At the r2SCAN on HSE06 geometries level, a vacancy of Ge next to interstitial F in diamond-cubic Ge (space group Fd-3m) (at the measured lattice, charge -2, spin 1/2, about C1 symmetry, nucleus: Ge with 4 Ge at 2.46 to 2.49 Å, 4.26 Å from the atom with the most spin) (remark: probably depends on the cell's size; sensitive to the k-mesh) shows a net spin within the atom's Voronoi cell of 0.034 electrons.
At the DD-PBE0 on HSE06 geometries level, Au on Si's site next to interstitial F in diamond cubic Si (space group Fd-3m) (charge 0, spin 1, about Cs symmetry, nucleus: Si with 4 Si at 2.35 to 2.37 Å, 3.83 Å from the atom with the most spin, mean of 2 alike) (remark: the ground state is unsure) shows a net spin within the atom's Voronoi cell of 0.010 electrons.
According to DD-PBE0 on HSE06 geometries, N on O's site in Si2N2O (space group Cmc21) (charge +1, spin 1, about Cs symmetry, nucleus: Si with 1 O at 1.62 Å and 3 N at 1.71 to 1.74 Å, 4.17 Å from the atom with the most spin, mean of 2 alike) (remark: HSE06, which gave the structure, may spread the hole too far) has a net spin within the atom's Voronoi cell of 0.003 electrons.
According to PBEsol on HSE06 geometries, interstitial ruthenium (Ru(i)) in m-hafnium oxide (charge +1, spin 1/2, about Ci symmetry, nucleus: Hf with 7 O at 2.03 to 2.28 Å, 4.72 Å from the atom with the most spin, mean of 2 alike) has a net spin within the atom's Voronoi cell of 0.009 electrons.